DFT-r2SCAN run on cubic Au1 W3 (space group Fm-3m) (remark: doubtful: the cell and its end members may not have kept one structure) finished: energy of mixing from Au and W in the Im-3m structure = 595.9 meV/atom